O diffusion along the Σ19 (116)[1-10] symmetric tilt grain boundary in bcc W / DFT-PBEsol (remark: the same calculation in r2SCAN missed its lab check) / segregation energy, E_seg, with respect to the most stable bulk site in W (negative for attraction) -3.42 eV